Crystal, Space group, Functional, Result
ordered Mg0.2Hg0.4Cd0.4Te, #119, r2SCAN+rVV10, enthalpy of formation -0.47 eV atom⁻¹
Y3NiGa10, #47, DFT-r2SCAN, rigidity modulus 55 GPa; elastic modulus 137 GPa